{"formula": "surface-hydroxylated (-111)-oriented monoclinic HfO2 carrying 2.3 terminally bound and 2.3 bridged OH per nm²", "case": "reaction O-[C3H9Si]* + MoO2Cl2 → O-MoO2Cl* + [C3H9Si]Cl at a full inhibitor layer of (dimethylamino)trimethylsilane (bound by SiMe3(NMe2) + H* → SiC3H9* + C2H7N; 3.1 per nm²), A = 1.31 nm², P = 10 Pa", "xc": "transition-state theory on optB88-vdW//r²SCAN+rVV10", "remark": "not checked against measurements; an unconfirmed saddle; with estimated vibrations", "Arrhenius activation energy E_a with the adsorbed state as initial state, T = 400 °C [eV]": 0.93, "log10 of the surface reaction rate constant relative to the adsorbed state, k in s⁻¹, T = 400 °C": 3.8, "log10 of the reverse rate constant in s⁻¹ at 400 °C": 1.0, "base-10 logarithm of the reactive sticking coefficient, 400 °C": -10.2}
{"formula": "clean Ru(0001)", "case": "reaction Ru(tmm)(CO)3 → Ru(tmm)(CO)3* (between the inhibitors; Ru(tmm)(CO)3 = tricarbonyl(trimethylenemethane)ruthenium) at a full inhibitor layer of (dimethylamino)dimethyl(octyl)silane (bound by SiMe2(nOct)(NMe2) → SiC12H28N* + ½ H2; 1.9 per nm²), A = 1.57 nm², P = 10 Pa", "xc": "transition-state theory on optB88-vdW//r²SCAN+rVV10", "remark": "not checked against measurements; from a constrained structure, not a true saddle; the top may be a constrained point on the way into the layer; with estimated vibrations", "Arrhenius activation energy E_a with the adsorbed state as initial state, T = 250 °C [eV]": 0.49, "log10 of the surface reaction rate constant relative to the adsorbed state, k in s⁻¹, T = 250 °C": 7.3, "log10 of the reverse rate constant in s⁻¹ at 250 °C": -5.7, "base-10 logarithm of the reactive sticking coefficient, 250 °C": -0.3}